Simulation summary

Formula  Functional  Remark  Reaction energy at infinite separation of the adsorbed species [eV]
splitting of CHCHCCCHO* into co-products CCCHO* and C2H2* on the (321) face of molybdenum  r²SCAN+rVV10//rev-vdW-DF2  not checked against measurements  -0.86
CHCHC* → CCHC* + H* on Ru(0001)  rev-vdW-DF2  not checked against measurements  0.09